Simulation summary

Formula, Space group, Method, Energy difference ΔE with respect to the Cmc21 phase [meV/atom]
silicon monoselenide, P63mc, r2SCAN+rVV10, 653.0